DFT results

With rev-vdW-DF2, we obtain for BiScTe$_{3}$ (R3m) a mass density of 6.62 g/cc and an energy relative to competing phases of 19 meV/atom.
With r²SCAN, we obtain for Ti$_{2}$Ga (P6$_{3}$/mmc) a magnetic moment per atom of 0.25 μB/atom.
Calculations on Hf2Zr3Cu3 (P63/mcm) with r²SCAN yield a ΔE$_{f}$ of -0.03 eV atom⁻¹.
Calculations on LiMn2Ir4Ga (R-3m) with r²SCAN yield a r2SCAN saturation magnetization μ_0M_s of 0.00 T.